1. AlBN2 (space group P3m1), (0001) in-plane biaxial strain of -3%: HSE06 calculated band gap 4.97 eV
2. beta-Si3N4, P63 starting geometry: PBEsol E − E(P31c) -0.57 meV per atom
3. Sn2Fe3La (space group P6/mmm), (0001) in-plane biaxial strain of -0.8%: PBE out-of-plane strain normal to (0001) 0.356 %
4. WNbTaC3 (space group P-62c): RPBE (remark: doubtful: it includes the strain energy of another functional's geometry) energy relative to the P-6 ordering 6.155 meV per atom
5. In2GeSnO7 (space group Cm): PBE calculated band gap 1.49 eV
6. Ga3Al2N2Sb3 (space group Cm): PBEsol volumetric mass density 5.516 g/cm^3, average nearest-neighbour interatomic distance 2.163 Å, lattice parameter a 19.86 Å, unit-cell edge length b 3.723 Å, lattice parameter c 5.566 Å, cell angle beta (conventional cell) 106.2 °
7. MgNaAs (space group P4/nmm): PBEsol+D3(BJ)-ATM K0 39 GPa
8. VTaO5 (space group Cm), uniaxial [100] strain of +4.5%: SCAN calculated band gap 1.81 eV
9. B2NSb (space group P-6m2): rVV10 heat of formation 1.59 eV atom⁻¹
10. V4Hf9As (space group P63/mmc): PBE heat of formation -0.15 eV atom⁻¹
11. Sn2Au2NiIn (space group Immm): PBE cell volume per atom 20.3 Å³/atom
12. hcp Ru (space group P63/mmc): rSCAN near-Fermi-level density of states (DOS, window half-width ≈ 0.2 eV) 0.795 states/eV per atom, mean magnitude of the group velocity on the Fermi surface 6.648 10⁵ m/s